Computed values

- amorphous SiO2 with 4.1 Si-CH3 per nm², Cl atom (bonded to Ta; Cl-Ta 2.25 Å) of intact adsorbed TaCl5, coverage 0.69 per nm²: HSE06 ΔSCF on r²SCAN+rVV10 geometries (remark: its lab check passed, but had no case like this; one small patch, and a learned potential made the glass) core-level Cl 2p3/2 binding energy (from the vacuum level of the adsorbate-free surface, calibrated to one measured line) 204.94 eV
- pristine ruthenium (0001) substrate, Cl atom (bonded to 3 Ru of the surface; one of 2 alike) of the adsorbed product of the step SiH2Cl* → SiH2* + Cl* (earlier: SiH2Cl2 dissociates at its bond to Cl), coverage 0.99 per nm²: PBEsol ΔSCF on r²SCAN+rVV10 geometries (remark: its lab check passed, but had no case like this; two H had left the Si atom beforehand, which the equation doesn't show; the product may have lower forms) core-level Cl 2p3/2 binding energy (from the Fermi level, calibrated to one measured line) 198.88 eV
- fluorine-passivated Si(111) surface with one F per outermost Si atom, Cl atom (bonded to Si of the surface) of reacted HfCl4 (split into Cl3FHf (with F from the slab, on F) and Cl (on Si)), coverage 0.87 per nm²: PBEsol ΔSCF on r²SCAN+rVV10 geometries (remark: its lab check passed, but had no case like this; an idealized termination; other products may be lower) core-level Cl 2p3/2 binding energy (from the vacuum level of the adsorbate-free surface, calibrated to one measured line) 205.27 eV
- clean m-HfO2(-111), Cl atom (bonded to 2 Hf of the surface) of reacted SiCl4 (split into Cl3Si (on Hf and O) and Cl (on Hf)), coverage 0.76 per nm²: PBEsol ΔSCF on r²SCAN+rVV10 geometries (remark: its lab check passed, but had no case like this; other products may be lower) core-level Cl 2p3/2 binding energy (from the vacuum level of the adsorbate-free surface, calibrated to one measured line) 203.54 eV